## OH-terminated amorphous InGaZnO₄ (6.9 OH nm⁻²), band of the symmetric C-H stretch of CH3 bonded to C (3 modes per cell) at the reacting site before the step O-SiH2(NHtBu)* + H2O → O-SiH2(OH)* + tBuNH2 (earlier: SiH2(NHtBu)2 binds at O-H and loses NHtBu as tBuNH2), 1.2 nm² cell
r²SCAN+rVV10 results
remark: one small patch, and a learned potential made the glass
mean length of the stretching bonds: 1.095 Å
Cartesian force constant between the bond's two atoms (along the bond): 29.3 eV/Å²

## OH-terminated α-cristobalite SiO₂(101) with 4.9 single Si-OH groups per nm², band of the Si-O stretch of OH bonded to Si (one mode per cell) at the reacting site after the step Zr-O-H* + Hf(NMe2)4 → Zr-O-Hf(NMe2)3* + HNMe2 (earlier: ZrCl4 binds at O-H and loses Cl as HCl, then H2O replaces the grafted group's Cl with OH, releasing HCl (three times)), 1.6 nm² cell
rev-vdW-DF2 results
remark: the product may have lower forms
mean length of the stretching bonds: 1.615 Å

## OH-covered monoclinic HfO₂(1̄11) (2.3 terminal OH nm⁻², 2.3 bridging OH nm⁻²), band of the O-H stretch of hydrogen-bonded OH bonded to two Hf (3 modes per cell) at the reacting site before the step O-H* + TiCl4 → O-TiCl3* + HCl, 1.3 nm² cell
DFT (PBEsol) results
mean length of the stretching bonds: 1.030 Å

## β-Si₃N₄(0001) covered with NH₂ (6.0 nm⁻²) and NH (6.0 nm⁻²), band of the symmetric N-H stretch of weakly hydrogen-bonded NH2 bonded to Hf and Si (one mode per cell) at the reacting site after the step N-H* + HfCl4 → N-HfCl3* + HCl, 1.5 nm² cell
DFT (PBEsol) results
remark: the product may have lower forms
mean length of the stretching bonds: 1.027 Å

## bare ruthenium (0001) substrate, band of the symmetric N-C stretch of CH3 bonded to N (one mode per cell) at the reacting site before the step NMe2* → NMe* + CH3* (earlier: NMe2 is adsorbed alone), 1.0 nm² cell
rev-vdW-DF2 results
mean length of the stretching bonds: 1.469 Å

## H/Si(100)-(2×1) at 1 ML coverage (one H on each dimerized Si), band of the N-C stretch of CH2 bonded to C and N (mixed with the C-C stretch of CH3 bonded to C; the lower in wavenumber of 2 such; one mode per cell) at the reacting site after the step Si-H* + Hf(NEt2)4 → Si-Hf(NEt2)3* + HNEt2, 1.2 nm² cell
rev-vdW-DF2 results
remark: the product may have lower forms
mean length of the stretching bonds: 1.466 Å

## bare Mo(110), band of the C-H stretch of CH bonded to two C and Mo (one mode per cell) at the reacting site before the step C5H5* + H* → CpH (earlier: CpH dissociates at a bond to H), 1.1 nm² cell
r²SCAN+rVV10 results
mean length of the stretching bonds: 1.082 Å
Cartesian force constant between the bond's two atoms (along the bond): 33.5 eV/Å²